DFT results

Zn2BaSi2 in I4/mmm (r2SCAN structure) was studied in r²SCAN+SOC + Boltzmann transport with a constant mean free path (remark: not checked against measurements), where its orbital contribution to the transverse MR ratio (3-axis avg., B·λ = 100 T·nm) equals 3.5 %, its orbital contribution to the transverse MR ratio (3-axis avg., B·λ = 1000 T·nm) equals 69 %, its longitudinal orbital MR (three-axis average, field × mean free path = 100 T nm) equals 2.0 % and its longitudinal orbital MR (three-axis average, field × mean free path = 1000 T nm) equals 25 %.
Within LAK + Boltzmann transport with a constant mean free path, Sn2Cu5Te7 in C2 (r2SCAN structure, axes b < c < a) (remark: not checked against measurements; without dispersion, so weakly bound layers or chains may lie too far apart) is found to have an orbital contribution to the transverse MR ratio (3-axis avg., B·λ = 100 T·nm) of 2.2 %, an orbital contribution to the transverse MR ratio (3-axis avg., B·λ = 1000 T·nm) of 50 %, a longitudinal orbital MR (three-axis average, field × mean free path = 100 T nm) of 1.4 % and a longitudinal orbital MR (three-axis average, field × mean free path = 1000 T nm) of 26 %.
CaPdSi in P21/c (r2SCAN structure, axes b < a < c) was studied in HSE06 + Boltzmann transport with a constant mean free path (remark: not checked against measurements), where its orbital contribution to the transverse MR ratio (3-axis avg., B·λ = 100 T·nm) equals 1.6 %, its orbital contribution to the transverse MR ratio (3-axis avg., B·λ = 1000 T·nm) equals 46 %, its longitudinal orbital MR (three-axis average, field × mean free path = 100 T nm) equals 0.76 % and its longitudinal orbital MR (three-axis average, field × mean free path = 1000 T nm) equals 16 %.
Within LAK + Boltzmann transport with a constant mean free path, V3B4 in Immm (r2SCAN structure, axes a < b < c) (remark: not checked against measurements) is found to have an orbital contribution to the transverse MR ratio (3-axis avg., B·λ = 100 T·nm) of 1.3 %, an orbital contribution to the transverse MR ratio (3-axis avg., B·λ = 1000 T·nm) of 35 %, a longitudinal orbital MR (three-axis average, field × mean free path = 100 T nm) of 0.76 % and a longitudinal orbital MR (three-axis average, field × mean free path = 1000 T nm) of 17 %.
Within HSE06 + Boltzmann transport with a constant mean free path, SnCuLa in P6_3/mmc (r2SCAN structure) (remark: not checked against measurements) is found to have an orbital contribution to the transverse MR ratio (3-axis avg., B·λ = 100 T·nm) of 2.8 %, an orbital contribution to the transverse MR ratio (3-axis avg., B·λ = 1000 T·nm) of 92 %, a longitudinal orbital MR (three-axis average, field × mean free path = 100 T nm) of 0.45 % and a longitudinal orbital MR (three-axis average, field × mean free path = 1000 T nm) of 9.1 %.
Heusler InPd2Lu (r2SCAN structure) was studied in LAK + Boltzmann transport with a constant mean free path (remark: not checked against measurements), where its orbital contribution to the transverse MR ratio (3-axis avg., B·λ = 100 T·nm) equals 1.0 %, its orbital contribution to the transverse MR ratio (3-axis avg., B·λ = 1000 T·nm) equals 30 %, its longitudinal orbital MR (three-axis average, field × mean free path = 100 T nm) equals 0.36 % and its longitudinal orbital MR (three-axis average, field × mean free path = 1000 T nm) equals 9.7 %.
Within PBEsol + Boltzmann transport with a constant mean free path, HgMg2 in Pnma (r2SCAN structure, axes b < a < c) (remark: not checked against measurements) is found to have an orbital contribution to the transverse MR ratio (3-axis avg., B·λ = 100 T·nm) of 5.1 %, an orbital contribution to the transverse MR ratio (3-axis avg., B·λ = 1000 T·nm) of 89 %, a longitudinal orbital MR (three-axis average, field × mean free path = 100 T nm) of 2.9 % and a longitudinal orbital MR (three-axis average, field × mean free path = 1000 T nm) of 41 %.
Within LAK + Boltzmann transport with a constant mean free path, SnCuLi2 in F-43m (r2SCAN structure) (remark: not checked against measurements) is found to have an orbital contribution to the transverse MR ratio (3-axis avg., B·λ = 100 T·nm) of 0.55 %, an orbital contribution to the transverse MR ratio (3-axis avg., B·λ = 1000 T·nm) of 20 %, a longitudinal orbital MR (three-axis average, field × mean free path = 100 T nm) of 0.44 % and a longitudinal orbital MR (three-axis average, field × mean free path = 1000 T nm) of 16 %.
Within r²SCAN + Boltzmann transport with a constant mean free path, rammelsbergite (NiAs2) (r2SCAN structure, axes c < a < b) (remark: not checked against measurements) is found to have an orbital contribution to the transverse MR ratio (3-axis avg., B·λ = 100 T·nm) of 1.0 %, an orbital contribution to the transverse MR ratio (3-axis avg., B·λ = 1000 T·nm) of 34 %, a longitudinal orbital MR (three-axis average, field × mean free path = 100 T nm) of 0.46 % and a longitudinal orbital MR (three-axis average, field × mean free path = 1000 T nm) of 13 %.
Within r²SCAN + Boltzmann transport with a constant mean free path, Zn12Lu in I4/mmm (r2SCAN structure) (remark: not checked against measurements) is found to have an orbital contribution to the transverse MR ratio (3-axis avg., B·λ = 100 T·nm) of 3.1 %, an orbital contribution to the transverse MR ratio (3-axis avg., B·λ = 1000 T·nm) of 74 %, a longitudinal orbital MR (three-axis average, field × mean free path = 100 T nm) of 1.9 % and a longitudinal orbital MR (three-axis average, field × mean free path = 1000 T nm) of 31 %.
Within r²SCAN+SOC + Boltzmann transport with a constant mean free path, h-RuZrAs (r2SCAN structure) (remark: not checked against measurements) is found to have an orbital contribution to the transverse MR ratio (3-axis avg., B·λ = 100 T·nm) of 2.5 %, an orbital contribution to the transverse MR ratio (3-axis avg., B·λ = 1000 T·nm) of 57 %, a longitudinal orbital MR (three-axis average, field × mean free path = 100 T nm) of 1.2 % and a longitudinal orbital MR (three-axis average, field × mean free path = 1000 T nm) of 27 %.
Within PBEsol + Boltzmann transport with a constant mean free path, RhLaGe3 in I4mm (r2SCAN structure) (remark: not checked against measurements) is found to have an orbital contribution to the transverse MR ratio (3-axis avg., B·λ = 100 T·nm) of 1.3 %, an orbital contribution to the transverse MR ratio (3-axis avg., B·λ = 1000 T·nm) of 37 %, a longitudinal orbital MR (three-axis average, field × mean free path = 100 T nm) of 0.65 % and a longitudinal orbital MR (three-axis average, field × mean free path = 1000 T nm) of 13 %.